r2SCAN+D3(BJ)-ATM predicts that a two-dimensional crystal of triclinic ZrS2Br2 (P-1, #2) (1 layer) has a theoretical minimum direct band gap of 1.926 eV.

BEEF-vdW gives the (100) surface of Ni4Au3 (I4/mmm) (4.1 Å film) a density of states N(E) averaged over approximately EF ± 0.2 eV of 0.955 states/eV per atom, a degree of spin polarisation around EF of -63.01 % and a largest single-site spin moment (m_max) of 0.773 μ_B.

TASK gives Se(Br) in orthorhombic ordered TlOCl0.5Br0.5 (Pmm2, #25) (1 in 4) a total magnetic moment per cell of 1.002 μ_B and a largest single-site spin moment (m_max) of 0.646 μ_B.

r2SCAN+D3(BJ)-ATM predicts that monoclinic ordered SrS0.8Se0.2(100) (C2/m, #12) (12.3 Å film) has a theoretical bandgap of 1.19 eV.

TM predicts that V(Cu)^0 (4-fold site) in tetragonal Cu3AgSr2Sb4 (P-4m2, #115) (30-atom cell) has a density of states N(E) averaged over approximately EF ± 0.4 eV of 0.361 states/eV per atom.

rev-vdW-DF2 gives V(Pd)^0 in cubic PdGeTe (P213, #198) (24-atom cell, from the pure elements) (remark: doubtful: it includes the strain energy of another functional's geometry) a ΔEf of 2.06 eV.

DFT (PBEsol) gives cubic HfSeTe(001) (F-43m, #216) (10.9 Å film) a specific surface energy of 0.44 J/m2.

r2SCAN+rVV10 gives a two-dimensional crystal of MoTiSe4 a density of states N(E) averaged over approximately EF ± 0.4 eV of 0.542 states/eV per atom.

r2SCAN meta-GGA predicts that Ca(Bi) in rhombohedral GeBi2Te4 (R-3m, #166) (1 in 8) (remark: doubtful: it includes the strain energy of another functional's geometry) has a substitution energy E_sub of -2.43 eV.

DFT (PBEsol) predicts that monoclinic Sb5Se5S2(100) (C2/m, #12) (13.1 Å film) has a specific surface energy of 0.31 J/m2.

DFT (PBEsol) gives V(O)^0 (next to 2 Zr) in tetragonal SnZrBa2O6 (P4/mmm, #123) (30-atom cell, from the pure elements) a ΔEf of 6.68 eV.

r2SCAN+rVV10 predicts that trigonal PtSn2TaSe8 (P3m1, #156) has a density of states N(E) averaged over approximately EF ± 0.4 eV of 0.193 states/eV per atom.

r2SCAN meta-GGA predicts that orthorhombic NiIr3(110) (Pmmm, #47) (8.7 Å film) has a mean nearest-neighbor separation of 2.593 Å, a film thickness measured between the outermost atomic centers of 6.472 Å and a minimum nearest-neighbour distance of 2.570 Å.

v2-sregTM gives monoclinic VTiZrHfTe8 (Cm, #8) a net magnetic moment μ of 0.12 μ_B/atom.

r2SCAN-L gives tetragonal Bi2Pd4Ca (P42/mnm, #136) a density of states N(E) averaged over approximately EF ± 0.4 eV of 0.534 states/eV per atom.

PET-OMat-S (machine-learned potential) gives monoclinic LuGe (P21/m, #11) a polycrystalline shear modulus in the Voigt-Reuss-Hill approximation of 50.61 GPa, a Hill Young's modulus EH of 126.1 GPa, a Poisson's ratio νH in the Hill approximation of 0.246, an isotropic aggregate VP of 3.960 km/s, an aggregate shear-wave velocity VS of 2.298 km/s and a Debye temperature from elastic constants of 273.2 K.